Calculated properties

With r2SCAN, we obtain for KTmS2 (R-3m) a Vzz(K) of -2.13 ×10²¹ V/m², a K quadrupolar asymmetry parameter ηQ of 0.00, a magnitude of CQ(K) of 3.10 MHz, a K NQR frequency ν_NQR (highest line) of 1.55 MHz, a Vzz(S) of -0.156 ×10²¹ V/m² and a S quadrupolar asymmetry parameter ηQ of 0.00. With r2SCAN, we obtain for orthorhombic Al2Pd5Fe (Pbam, no. 55) a Vzz(Fe) of 2.53 ×10²¹ V/m², a Fe quadrupolar asymmetry parameter ηQ of 0.86, a Vzz(Al) of 0.67 ×10²¹ V/m², an Al quadrupolar asymmetry parameter ηQ of 0.20, a magnitude of CQ(Al) of 2.39 MHz and an Al NQR frequency ν_NQR (highest line) of 0.712 MHz. With r2SCAN, we obtain for hexagonal MnZr3Sc3Te2 (P-62m, no. 189) a Vzz(Te) of -5.19 ×10²¹ V/m² and a Te quadrupolar asymmetry parameter ηQ of 0.06. Calculations on triclinic C12H14Cl4N2Pt (P-1, no. 2) with r2SCAN+rVV10 yield a Vzz(N) of 1.88 ×10²¹ V/m², a N quadrupolar asymmetry parameter ηQ of 0.50, a magnitude of CQ(N) of 0.930 MHz and a N NQR frequency ν_NQR (highest line) of 0.814 MHz. Calculations on monoclinic AlAcBaTe4 (P21/m, no. 11) with r2SCAN+rVV10 yield a Vzz(Ba) of -4.18 ×10²¹ V/m², a Ba quadrupolar asymmetry parameter ηQ of 0.13, a magnitude of CQ(Ba) of 23.9 MHz, a Ba NQR frequency ν_NQR (highest line) of 12.0 MHz, a Vzz(Al) of -0.35 ×10²¹ V/m² and an Al quadrupolar asymmetry parameter ηQ of 0.18. With r2SCAN+rVV10, we obtain for tetragonal Ba2PoF2 (I4/mmm, no. 139) a Vzz(Ba) of 5.38 ×10²¹ V/m², a Ba quadrupolar asymmetry parameter ηQ of 0.00, a magnitude of CQ(Ba) of 30.7 MHz, a Ba NQR frequency ν_NQR (highest line) of 15.3 MHz, a Vzz(Po) of 6.88 ×10²¹ V/m² and a Po quadrupolar asymmetry parameter ηQ of 0.00. Calculations on orthorhombic GaPd3As (Pmc21, no. 26) with r2SCAN yield a Vzz(Ga) of 8.92 ×10²¹ V/m², a Ga quadrupolar asymmetry parameter ηQ of 0.33, a magnitude of CQ(Ga) of 36.9 MHz, a Ga NQR frequency ν_NQR (highest line) of 18.8 MHz, a Vzz(As) of 9.41 ×10²¹ V/m² and an As quadrupolar asymmetry parameter ηQ of 0.89. Calculations on tetragonal AlPdCaGe2 (I-4m2, no. 119) with r2SCAN yield a Vzz(Ca) of 0.06 ×10²¹ V/m², a Ca quadrupolar asymmetry parameter ηQ of 0.00, a magnitude of CQ(Ca) of 0.054 MHz, a Ca NQR frequency ν_NQR (highest line) of 0.012 MHz, a Vzz(Pd) of -2.15 ×10²¹ V/m² and a Pd quadrupolar asymmetry parameter ηQ of 0.00.